Computed values

[HSE06 on r2SCAN geometries] a-InGaZnO (In:Ga:Zn = 2:1:3), O atom (of a hydroxyl; neighbours Zn at 2.00 Å (which has 4 O), In at 2.14 Å (5 O), In at 2.15 Å (5 O); H at 0.980 Å; 0.98 Å from the defect) at an O vacancy holding two H (charge +2; as one H on metal and a hydroxyl; the missing O was bonded to 1 In and 3 Zn; nearest metals Zn at 1.7 Å, Zn at 2.2 Å, Zn at 2.2 Å, In at 2.5 Å and Zn at 3.0 Å) (remark: such values missed their lab check; a learned potential made the glass): oxygen-17 quadrupolar coupling C_Q = -5.46 MHz, asymmetry parameter η of the electric field gradient tensor = 0.13